First-principles data

With ωB97M-V/SMD//B3LYP-D4, we obtain for HF-induced Si–H bond breaking in the silicon model cluster SiH(SiH3)F–H in water (3 additional explicit water molecules, 1 M etchant, associative mechanism) (remark: this method missed its lab check; in ωB97M-V/SMD it lies below a neighboring minimum, so is no barrier from that side) a ΔG_TS1 referenced to the separate reactants (Si–F bond making and H transfer, T = 25 °C) of 27.2 kJ mol⁻¹.
Calculations on the aqueous oxidation of the Si-Sb bond of SiF3-SbH2 (a cluster model of antimony-doped silicon) by HO2⁻ (3 more waters included explicitly, 1 mol dm⁻³ etchant, oxidation proceeds stepwise) with r2SCAN-D4/SMD//B3LYP-D4 (remark: this method missed its lab check; no saddle was found, so a constrained structure stands in for it) yield a first transition-state free energy referenced to the reactants at infinite separation (silicon–oxygen bond formation, 25 °C) of 18.9 kJ mol⁻¹.
Calculations on Si–Si bond rupture on H₂O attack in aqueous medium (silicon represented by the cluster Si(SiH3)(OH)2–SiH3) (microsolvated by 6 additional waters, in pure water, associative channel) with ωB97M-V/SMD//B3LYP-D4 (remark: this method missed its lab check; in ωB97M-V/SMD it lies below a neighboring minimum, so is no barrier from that side) yield a ΔG_TS1 referenced to the separate reactants (Si–O bond making and H transfer, T = 25 °C) of 70.5 kJ mol⁻¹.
With LC-ωPBE-D3(BJ)/SMD//B3LYP-D4, we obtain for Ge-N scission by HCl at an oxidized Ge nitride surface (aqueous, cluster model GeF3-NH2) (3 extra explicit H2O, [preassociated etchant] = 1 M, associative mechanism) (remark: this method missed its lab check; no saddle was found, so a constrained structure stands in for it) a first transition-state free energy referenced to the reactants at infinite separation (germanium–chlorine bond formation, 25 °C) of 32.7 kJ mol⁻¹.
Calculations on the aqueous cleavage of the Si-O bond of SiF3-OSiH3 (a cluster model of SiO2) by water (helped by acetic acid) (3 further explicit waters, etchant at 1 mol/L, associative path) with ωB97M-V/SMD//B3LYP-D4 (remark: this method missed its lab check; no saddle was found, so a constrained structure stands in for it) yield a first transition-state free energy referenced to the reactants at infinite separation (silicon–oxygen bond formation, 25 °C) of 23.9 kJ mol⁻¹.
Calculations on the aqueous cleavage of the Si-Ge bond of SiH2(OH)-GeH3 (a cluster model of SiGe) by F⁻ (3 further explicit waters, etchant at 1 mol/L, associative path) with DLPNO-CCSD(T)/CBS//B3LYP-D4 plus ωB97M-V/SMD solvation (remark: this method missed its lab check; no saddle was found, so a constrained structure stands in for it) yield a first transition-state free energy referenced to the reactants at infinite separation (silicon–fluorine bond formation, 25 °C) of 35.4 kJ mol⁻¹.
With ωB97M-V/SMD//B3LYP-D4, we obtain for GeF3–SiH3 + H2O (aqueous Ge–Si cleavage, SiGe cluster model) (microsolvated by 3 additional waters, in pure water, associative channel) (remark: this method missed its lab check) a first transition-state Gibbs energy referenced to infinitely separated reactants (germanium–oxygen bond formation and 2 hydrogen transfers, 25 °C) of 54.3 kJ mol⁻¹, a ΔG of the adduct intermediate with respect to the separate reactants at 25 °C of 14.8 kJ mol⁻¹, a free-energy change from the separated reactants to the second transition state (Ge–Si bond scission accompanied by hydrogen transfer) at 25 °C of 189.7 kJ mol⁻¹ and a relative Gibbs energy of the post-reaction complex (25 °C, separated reactants as zero) of -3.6 kJ mol⁻¹.
Calculations on Si–H bond cleavage in SiH2(OH)-H by HF in aqueous solution (3 additional explicit water molecules, 1 M etchant, associative mechanism) with r2SCAN-D4/SMD//B3LYP-D4 (remark: this method missed its lab check; in ωB97M-V/SMD it lies below a neighboring minimum, so is no barrier from that side) yield a first transition-state Gibbs energy referenced to infinitely separated reactants (silicon–fluorine bond formation and 2 hydrogen transfers, 25 °C) of 44.6 kJ mol⁻¹.
With ωB97M-V/SMD//B3LYP-D4, we obtain for the aqueous cleavage of the Ge-O bond of Ge(GeH3)3-OH (a cluster model of germanium) by water (microsolvated by 3 additional waters, in pure water, associative channel) (remark: this method missed its lab check; in ωB97M-V/SMD it lies below a neighboring minimum, so is no barrier from that side) a first transition-state Gibbs energy referenced to infinitely separated reactants (germanium–oxygen bond formation and 2 hydrogen transfers, 25 °C) of 104.7 kJ mol⁻¹ and a Gibbs free energy ΔG at 25 °C of the second transition state, involving cleavage of the Ge–O bond and 2 hydrogen transfers, referenced to infinitely separated reactants of 104.0 kJ mol⁻¹.
With r2SCAN-D4/SMD//B3LYP-D4, we obtain for the aqueous cleavage of the Si-Si bond of SiF3-Si(OH)3 (a cluster model of silicon) by HF2⁻ (3 further explicit waters, etchant at 1 mol/L, associative path) (remark: this method missed its lab check; in ωB97M-V/SMD it lies below a neighboring minimum, so is no barrier from that side) a first transition-state free energy referenced to the reactants at infinite separation (silicon–fluorine bond formation, 25 °C) of -4.3 kJ mol⁻¹.
With ωB97M-V/C-PCM//B3LYP-D4, we obtain for Si–N bond cleavage in the silicon nitride cluster model Si(NHSiH3)2F-NHSiH3 by HF with H3PO4 in aqueous solution (3 extra explicit H2O, [preassociated etchant] = 1 M, associative mechanism) (remark: this method missed its lab check; no saddle was found, so a constrained structure stands in for it) a first transition-state free energy referenced to the reactants at infinite separation (silicon–fluorine bond formation, 25 °C) of 48.8 kJ mol⁻¹.
Calculations on Si–Si bond rupture on H₂O attack in aqueous medium (silicon represented by the cluster Si(OH)3–SiH(SiH3)2) (microsolvated by 3 additional waters, in pure water, associative channel) with ωB97M-V/C-PCM//B3LYP-D4 (remark: this method missed its lab check; in ωB97M-V/SMD it lies below a neighboring minimum, so is no barrier from that side) yield a first transition-state free energy referenced to the reactants at infinite separation (silicon–oxygen bond formation, 25 °C) of 53.9 kJ mol⁻¹ and a ΔG(TS3, H transfer) vs. separated reactants at 25 °C of 51.2 kJ mol⁻¹.